Calculated properties

Nb-Al-Sn compound Nb₆AlSn in Pm3̄; DFT (r2SCAN); bare plasma frequency ω_pl 3.74 eV; Fermi-surface rms average of v_F 2.68 ×10⁵ m/s; product of resistivity and mean free path 11.0 ×10⁻¹⁶ Ω m²; spin polarization P of the electric current -3 %
Ti3TaN2 in Cmcm; DFT (r2SCAN); ε_2^inter(0.5 eV) 38; ε_2^inter(0.75 eV) 32; ε_2^inter(1 eV) 24; ε_2^inter(1.25 eV) 20; ε_2^inter(1.5 eV) 19; ε_2^inter(2 eV) 21
CaYAl in P63/mmc; DFT (r2SCAN); Fermi-level DOS projected onto Ca 3d orbitals (per eV per Ca atom) 0.16; Fermi-level DOS projected onto Y 4d orbitals (per eV per Y atom) 0.23; Fermi-level DOS projected onto Al 3p orbitals (per eV per Al atom) 0.17
Sc-Mg-Au-Zn compound Sc₂Mg₃Au₂Zn in P4̄m2; DFT (r2SCAN); wavelength at the reflectance minimum 480 nm; reflectance at the dip 38 %
Ba-Zn compound Ba₃Zn₅ in C2/m; DFT (r2SCAN); Bader partial charge averaged over Ba sites 1.03 e; Bader partial charge averaged over Zn sites -0.62 e
Co-Ni-Cu compound CoNi₂Cu in P4/mmm; DFT (r2SCAN); bulk modulus 200 GPa
LaSF in P6₃/mmc; DFT (r2SCAN); E_above_hull 30 meV per atom; crystal binding energy relative to isolated atoms 6.02 eV/atom; theoretical density 5.36 g/cm³ [measured: LaSF (tetragonal PbFCl type, P4/nmm): density = 5.54 g/cm³ (298 K, directly measured, not X-ray)]
Ca-Co-Sn compound CaCo₄Sn₁₂ in Im3̄; DFT (r2SCAN); zz component of the Ca electric-field-gradient tensor in its principal axis system -0.03 ×10²¹ V/m²; zz component of the Co electric-field-gradient tensor in its principal axis system 5.29 ×10²¹ V/m²; EFG asymmetry parameter η at the Co site 0.44; magnitude of e²qQ/h at the Co site 53.7 MHz; Co NQR frequency ν_NQR (highest line) 11.3 MHz; zz component of the Sn electric-field-gradient tensor in its principal axis system -22.0 ×10²¹ V/m²
La-Mg-Cu-Sn compound LaMg₂Cu₂Sn₂ in R3̄m; DFT (r2SCAN); Sn 5s electron count per atom (filled states) 1.5; occupied Sn 5s band center relative to the Fermi level -8.14 eV; Sn 5p electron count per atom (filled states) 3.8; occupied Sn 5p band center relative to the Fermi level -2.89 eV
Na₂BaCeCl₈ (sodium barium cerium chloride) in P2/m; r2SCAN+rVV10; Ba 5p electron count per atom (filled states) 6.0; VBM-referenced center of mass of the occupied Ba 5p partial DOS -10.63 eV; Ce 5d electron count per atom (filled states) 1.8; Ce 4f electron count per atom (filled states) 1.0; VBM-referenced center of mass of the occupied Ce 4f partial DOS -1.58 eV; Cl 3p electron count per atom (filled states) 5.5
Ti₆Si₂P in P6̄2m; DFT (r2SCAN); Bader partial charge averaged over Ti sites 1.06 e; Bader partial charge averaged over Si sites -2.04 e; Bader partial charge averaged over P sites -2.29 e
Sc₃VO₇ (scandium vanadium oxide) in C222₁; DFT (r2SCAN); theoretical density 4.12 g/cm³
Ba₃NI₃ in C2/m; DFT (r2SCAN); E_g (r2SCAN, no SOC) 2.25 eV
Mn-Ni compound Mn₃Ni₅ in Cmmm; DFT (r2SCAN) (remark: metallic, and in good metals electrons carry most of the heat); ratio of bulk to shear moduli (K/G) 1.76; P-wave velocity V_P 5.96 km s⁻¹; transverse sound velocity 3.39 km s⁻¹; Debye sound velocity v_D 3.77 km s⁻¹; Debye temperature θ_D 497 K; minimum lattice thermal conductivity κ_min 1.4 W/m-K
Ba-Y-Bi compound BaYBi in I4/mmm; r2SCAN+rVV10; modulus of rigidity (G) 18.6 GPa; modulus of elasticity in tension 47.7 GPa; Poisson's ratio (μ) 0.28; theoretical density 6.46 g/cm³; K 36.9 GPa; elastic anisotropy index Aᵁ 0.80
Sr₃Rh₂Sb₃ (strontium rhodium antimonide) in Cmcm; r2SCAN+rVV10; shortest Rh–Sb distance 2.63 Å; shortest Sr–Sb distance 3.26 Å
La-Sn compound La₅Sn₁₁ in Immm; DFT (r2SCAN); Bader partial charge averaged over La sites 1.36 e; Bader partial charge averaged over Sn sites -0.62 e
Rb₄Sn₃Cl₁₀ (rubidium tin chloride) in I4/mmm; r2SCAN+rVV10 shifted to the HSE06 gap; refractive index extrapolated to infinite wavelength 2.08; ε_inf 4.34; 589 nm refractive index 2.33; zero-frequency electronic birefringence Δn(0) 0.166; optical anisotropy Δn (589 nm) 0.116; absorption threshold for vertical transitions at α = 1 μm⁻¹ 1.49 eV
Nb3CoAl3Ge2 in P-62m; DFT (r2SCAN); computed electronic band gap 0.00 eV
Mg-Rh-Bi compound Mg₂RhBi in P4/mmm; DFT (r2SCAN); Bader partial charge averaged over Mg sites 1.54 e; Bader partial charge averaged over Rh sites -2.32 e; Bader partial charge averaged over Bi sites -0.76 e
Ba-Zn-Bi compound BaZnBi₂ in I4/mmm; r2SCAN+rVV10; C11 81.0 GPa; C12 28.3 GPa; C13 24.8 GPa; C33 45.8 GPa; C44 21.0 GPa; C66 38.0 GPa
Mg-Zn-Sn compound MgZnSn in P6₃mc; DFT (r2SCAN); computed E_g^SOC 0.00 eV
CrFe6Ge in P4/mmm; DFT (r2SCAN); shortest Cr–Fe distance 2.49 Å; Fe–Fe nearest-neighbor distance 2.49 Å; shortest Fe–Ge distance 2.50 Å
C₁₅H₁₃ClN₄O₄ in P1̄; r2SCAN+rVV10 shifted to the HSE06 gap; refractive index extrapolated to infinite wavelength 1.79; ε_inf 3.20; 589 nm refractive index 1.86; zero-frequency electronic birefringence Δn(0) 0.456; optical anisotropy Δn (589 nm) 0.565; V-number 14
Pa₂O₅ (protactinium oxide) in C2/c; DFT (r2SCAN); Bader partial charge averaged over Pa sites 3.02 e; Bader partial charge averaged over O sites -1.21 e
Ba₂HgTeO₆ in C2/m; DFT (r2SCAN); ΔE(VB1–VB2) 0.27 eV
CuFe₂InSe₄ (copper iron indium selenide) in I4̄2m; DFT (r2SCAN); bulk modulus 61 GPa
La₆RhO₁₂ (lanthanum rhodium oxide) in R3̄; DFT (r2SCAN); formation energy -3.06 eV/atom
Nb-Au compound Nb₂Au in P4/nmm; DFT (r2SCAN); σ_abs/V for a small spherical nanoparticle in water at λ = 400–700 nm 11 μm²/μm³; σ_abs/V for a small spherical nanoparticle in water at λ = 700–1350 nm 4.2 μm²/μm³
La10Sn3As3 in P-62m; DFT (r2SCAN); modulus of rigidity (G) 27.9 GPa; modulus of elasticity in tension 71.6 GPa; Poisson's ratio (μ) 0.28; theoretical density 6.45 g/cm³; K 54.7 GPa; elastic anisotropy index Aᵁ 0.06
SrHfTe₃ (strontium hafnium telluride) in Pnma; r2SCAN+rVV10; Bader partial charge averaged over Sr sites 1.49 e; Bader partial charge averaged over Hf sites 1.85 e; Bader partial charge averaged over Te sites -1.12 e
LaIrSb (lanthanum iridium antimonide) in I4₁md; r2SCAN+rVV10; Re(ε) at 633 nm 2.3; ε_2 at 633 nm 19